| Compound | Symmetry | Case | Functional | Isomer shift against CaSnO3 or SnO2 (Sn) [mm/s] | Quadrupole splitting (Sn) [mm/s] | Field gradient Vzz (Sn) [×10²¹ V/m²] | Field gradient's asymmetry (Sn) |
|---|---|---|---|---|---|---|---|
| Ca2Rh4Ga3Sn | P-4m2 | 119Sn Mössbauer spectrum | DFT (r2SCAN) | 1.71 | 0.50 | -6.04 | 0.00 |
| Ce2SnH2 | I4/mmm | 119Sn nuclear gamma resonance (NGR) spectrum | DFT (r2SCAN) | 1.88 | -0.56 | 6.74 | 0.00 |